With PBE, we obtain for Rb2Sn2Te3 (space group I2_13) an atomic volume of 51.8 Å^3/atom.
Calculations on KP8 (space group P2/c) with r2SCAN+rVV10 yield a density of 2.04 g/cm³, an energy above the convex hull of competing phases of 24 meV/atom and an E_coh per atom of 3.44 eV per atom.
With a learned potential, on a structure that the potential relaxed and DFT didn't, we obtain for ScMg6In3B8 (space group P-6m2) a V_MLIP (MLIP-relaxed geometry, not DFT-relaxed) of 13.67 Å^3/atom, a formation energy from a machine-learning potential on its own relaxed structure without DFT relaxation of -0.245 eV per atom and a MLIP energy above competing phases (MLIP-relaxed structure, no DFT relaxation) of 25 meV/atom.
With HSE06, we obtain for AgPaO3 (space group R-3c) a calculated direct band gap of 4.02 eV.
Calculations on Tl2CoPt3Se6 (space group P-3m1) with r2SCAN with the coupling to phonons yield an electronic heat capacity coefficient γel (r2SCAN functional) of 11.96 mJ/(mol K²).
With r2SCAN+rVV10, we obtain for BaCrTe2 (space group Cmcm) a maximum local magnetic moment of 3.57 μB, a magnetization of 0.00 T and a magnetic energy difference ΔE = E_other − EFM (lowest-energy other order) of -127.8 meV per magnetic atom.
With r2SCAN+rVV10, we obtain for Hg2InSe3I (space group P1) a CBM effective mass of 0.17 m0.
With r2SCAN, we obtain for Ti2CSe (space group P6_3/mmc) a density of 5.78 g/cm³, an energy above the convex hull of competing phases of -73 meV/atom, an E_coh per atom of 6.10 eV per atom and a DOS at EF of 0.28 per eV per atom.